Simulation summary

| Crystal | Symmetry | Method | Effective mass of electrons at an angle of 8° to [011] [m₀] | Effective mass of electrons at an angle of 11° to [01−1] [m₀] |
|---|---|---|---|---|
| C16H17AlBrNS | P-1 | r2SCAN+rVV10 | 2.6 | 5.8 |